Computed values

wurtzite ZnO co-doped with Na (4.17% of cation sites) and Sc (4.17% of cation sites), fully relaxed, single Zn44Na2Sc2O48 SQS by HSE (remark: not checked against measurements) => lattice constant a 3.274 Å, c-axis lattice constant 5.229 Å
isolated neutral In–Hf atom pair, lowest of the calculated electronic states by scalar-relativistic r2SCAN => energy difference ΔE between the second-lowest and lowest electronic configurations found at a separation of 0.9 Å 0.02 eV, energy difference ΔE between the second-lowest and lowest electronic configurations found at a separation of 1 Å 0.23 eV, energy difference ΔE between the second-lowest and lowest electronic configurations found at a separation of 1.1 Å 0.51 eV, energy difference ΔE between the second-lowest and lowest electronic configurations found at a separation of 1.2 Å 0.67 eV, energy difference ΔE between the second-lowest and lowest electronic configurations found at a separation of 1.3 Å 0.55 eV, energy difference ΔE between the second-lowest and lowest electronic configurations found at a separation of 1.4 Å 0.23 eV
Ge-O bond breaking by acid hydrolysis (H3O⁺, aqueous) in the Ge(OH)2F-OGe(OH)3 cluster model of GeO2, 3 additional explicit water molecules, 1 M etchant, associative mechanism by r2SCAN-D4/SMD//B3LYP-D4 (remark: this method missed its lab check; the change with temperature is unreliable; probably too high, as the hydronium must stay beside the bond) => log10(k_Eyring/s⁻¹) per bond at 80 °C with 1 mol/L etchant 4.6, log10(k_Eyring/s⁻¹) per bond at 160 °C with 1 mol/L etchant 4.0
AlCl3 adsorbed on Si0.5Ge0.5(100)-(2×1), with one Cl on each dimer atom, coverage 0.82 per nm², intact by r2SCAN+rVV10 (remark: not checked against measurements; one random arrangement of the alloy) => energy of adsorption from half an isolated Al2Cl6 molecule 0.10 eV